Simulation summary

1. m-Hf0.5Zr0.5O2 (-111) slab in vacuum (P21/c, 10 cation layers), Hf and Zr alternating from plane to plane, clean and uncapped: r2SCAN+rVV10 (remark: not checked against measurements) surface stress f along the 6.73 Å cell axis (f > 0 for tension) 3.75 N/m, surface stress f⊥ (perpendicular to the 6.73 Å cell edge, positive for tension) 2.27 N/m, magnitude of the shear component of the surface stress along the 6.73 Å axis 0.13 N/m